Simulation summary

According to r²SCAN, non-crystalline SiPZnYOx (Si:P:Zn:Y = 63:21:9:7) (remark: a learned potential made the glass) has a static dielectric constant of 4.84.
At the r²SCAN level, non-crystalline Hf-Y-O-N (cation ratio Hf:Y = 87:13, N/(N+O) = 0.24) (remark: a learned potential made the glass) shows a static dielectric constant of 21.3.
At the r²SCAN level, non-crystalline Si-B-O-N (cation ratio Si:B = 95:5, N/(N+O) = 0.62) (remark: a learned potential made the glass) shows a static dielectric constant of 6.71.
At the r²SCAN level, non-crystalline ZrAlTaOx (Zr:Al:Ta = 48:29:23) (remark: a learned potential made the glass) shows a static dielectric constant of 17.6.
According to r²SCAN, non-crystalline Si-Al-O-N (cation ratio Si:Al = 66:34, N/(N+O) = 0.32) (remark: a learned potential made the glass) has a static dielectric constant of 6.88.
According to r²SCAN, non-crystalline In-Ga-Sn-O (cation ratio In:Ga:Sn = 57:33:10) (remark: a learned potential made the glass) has a static dielectric constant of 14.9.
According to r²SCAN, amorphous Al42Hf37Zr21 oxide (remark: a learned potential made the glass) has a static dielectric constant of 16.6.
At the r²SCAN level, amorphous Si52N25C23 at 2.590 g/cm³ (remark: a learned potential made the glass) shows a static dielectric constant of 11.7.
According to r²SCAN, non-crystalline aluminum strontium oxide (Sr/(Al+Sr) = 0.05) (remark: a learned potential made the glass) has a static dielectric constant of 9.31.
At the r²SCAN level, non-crystalline Hf-Zr-Al-O-N (cation ratio Hf:Zr:Al = 75:19:6, N/(N+O) = 0.5) (remark: a learned potential made the glass) shows a static dielectric constant of 25.9.
At the r²SCAN level, amorphous Ge44S56 (remark: a learned potential made the glass) shows a static dielectric constant of 12.6.
According to r²SCAN, non-crystalline Hf-La-O-N (cation ratio Hf:La = 74:26, N/(N+O) = 0.27) (remark: a learned potential made the glass) has a static dielectric constant of 24.3.
According to r²SCAN, amorphous Hf43Zr33Al24 oxide (remark: a learned potential made the glass) has a static dielectric constant of 18.0.
At the r²SCAN level, non-crystalline Si-Zr-O-N (cation ratio Si:Zr = 94:6, N/(N+O) = 0.28) (remark: a learned potential made the glass) shows a static dielectric constant of 5.57.
According to r²SCAN, non-crystalline Sn-Zn-In-O (cation ratio Sn:Zn:In = 37:37:26) (remark: a learned potential made the glass) has a static dielectric constant of 14.9.
At the r²SCAN level, non-crystalline AlSiLaOx (Al:Si:La = 45:28:27) (remark: a learned potential made the glass) shows a static dielectric constant of 12.0.
According to r²SCAN, non-crystalline hafnium titanium oxide (Ti/(Hf+Ti) = 0.48) (remark: a learned potential made the glass) has a static dielectric constant of 26.0.
According to r²SCAN, non-crystalline Si-Mg-O-N (cation ratio Si:Mg = 87:13, N/(N+O) = 0.27) (remark: a learned potential made the glass) has a static dielectric constant of 6.04.
According to r²SCAN, non-crystalline Sn-Zn-In-O (cation ratio Sn:Zn:In = 61:30:9) (remark: a learned potential made the glass) has a static dielectric constant of 14.2.
According to r²SCAN, non-crystalline La-Sc-Hf-O-N (cation ratio La:Sc:Hf = 39:34:27, N/(N+O) = 0.11) (remark: a learned potential made the glass) has a static dielectric constant of 22.0.
According to r²SCAN, non-crystalline Si-B-Al-O-N (cation ratio Si:B:Al = 77:12:11, N/(N+O) = 0.42) (remark: a learned potential made the glass) has a static dielectric constant of 6.28.
According to r²SCAN, non-crystalline titanium zirconium tellurium oxide (Ti/(Ti+Zr+Te) = 0.35, Zr/(Ti+Zr+Te) = 0.06) (remark: a learned potential made the glass) has a static dielectric constant of 22.2.
According to r²SCAN, amorphous Hf61Sc28Ta11 oxide (remark: a learned potential made the glass) has a static dielectric constant of 19.6.
At the r²SCAN level, amorphous Al71Nb29 oxide (remark: a learned potential made the glass) shows a static dielectric constant of 12.6.